Simulation summary

Within r2SCAN, a dilute W dopant in AlB2-type zirconium diboride is found to have a tungsten heat of solution of -0.28 eV, a ΔH_sol(W) at saturation of 0.82 eV and a ΔV per W atom of -6.0 Å³.
A dilute W dopant in tetragonal Ta2ZrN (P4/nmm) was studied in r2SCAN, where its tungsten heat of solution equals -0.14 eV, its ΔH_sol(W) at saturation equals 0.12 eV and its ΔV per W atom equals -2.0 Å³.
Within r2SCAN, a dilute W solute in Zr2CN (R-3m) is found to have a tungsten heat of solution of 0.97 eV, a ΔH_sol(W) at saturation of 1.32 eV and a ΔV per W atom of -4.7 Å³.
A dilute W dopant in hexagonal Nb5N6 (P6_3/mcm) was studied in r2SCAN, where its tungsten heat of solution equals 0.11 eV, its ΔH_sol(W) at saturation equals 0.38 eV and its ΔV per W atom equals -1.5 Å³.
A dilute W solute in ScHf2N2 (Immm) was studied in r2SCAN, where its tungsten heat of solution equals 2.04 eV, its ΔH_sol(W) at saturation equals 2.24 eV and its ΔV per W atom equals -5.1 Å³.
Within r2SCAN, a dilute W dopant in rhombohedral Zr4CN3 (R-3m) is found to have a tungsten heat of solution of 0.87 eV, a ΔH_sol(W) at saturation of 1.22 eV and a ΔV per W atom of -5.0 Å³.